| crystal | space group | method | result |
|---|---|---|---|
| GaLiGe | No. 186 | r2SCAN | interband contribution to ε_2 at 3 eV 32; interband contribution to ε_2 at 5 eV 8.6 |
| Cu2Pd9W | No. 123 | r2SCAN | interband contribution to ε_2 at 0.5 eV 91; interband contribution to ε_2 at 0.75 eV 80; interband contribution to ε_2 at 1 eV 60; interband contribution to ε_2 at 1.25 eV 47; interband contribution to ε_2 at 1.5 eV 43; interband contribution to ε_2 at 2 eV 27 |
| Pd2BaP2 | No. 123 | r2SCAN | interband contribution to ε_2 at 0.5 eV 15; interband contribution to ε_2 at 0.75 eV 15; interband contribution to ε_2 at 1 eV 13; interband contribution to ε_2 at 1.25 eV 9.3; interband contribution to ε_2 at 1.5 eV 8.0; interband contribution to ε_2 at 2 eV 6.1 |
| Ga5Ru6V | No. 71 | r2SCAN | interband contribution to ε_2 at 3 eV 20; interband contribution to ε_2 at 5 eV 8.0 |
| Sn3La8Te4S | No. 166 | r2SCAN+rVV10 | interband contribution to ε_2 at 3 eV 7.6; interband contribution to ε_2 at 5 eV 8.1 |
| Mg2ZnSn2 | Ibam | r2SCAN | interband contribution to ε_2 at 3 eV 16; interband contribution to ε_2 at 5 eV 3.0 |
| PtIrNbTa | No. 47 | r2SCAN | interband contribution to ε_2 at 3 eV 19; interband contribution to ε_2 at 5 eV 12 |
| NbZr3C2N2 | No. 166 | r2SCAN | interband contribution to ε_2 at 0.5 eV 52; interband contribution to ε_2 at 0.75 eV 42; interband contribution to ε_2 at 1 eV 16; interband contribution to ε_2 at 1.25 eV 7.7; interband contribution to ε_2 at 1.5 eV 4.0; interband contribution to ε_2 at 2 eV 2.6 |
| WFe2Si | No. 123 | r2SCAN | interband contribution to ε_2 at 3 eV 16; interband contribution to ε_2 at 5 eV 12 |
| ZnAl7 | Fm-3m | r2SCAN | interband contribution to ε_2 at 3 eV 7.8; interband contribution to ε_2 at 5 eV 1.4 |
| GaMoTiC | No. 186 | r2SCAN | interband contribution to ε_2 at 0.5 eV 6.3; interband contribution to ε_2 at 0.75 eV 33; interband contribution to ε_2 at 1 eV 40; interband contribution to ε_2 at 1.25 eV 28; interband contribution to ε_2 at 1.5 eV 21; interband contribution to ε_2 at 2 eV 17 |
| AlMo4V | No. 12 | r2SCAN | interband contribution to ε_2 at 0.5 eV 87; interband contribution to ε_2 at 0.75 eV 57; interband contribution to ε_2 at 1 eV 51; interband contribution to ε_2 at 1.25 eV 45; interband contribution to ε_2 at 1.5 eV 38; interband contribution to ε_2 at 2 eV 32 |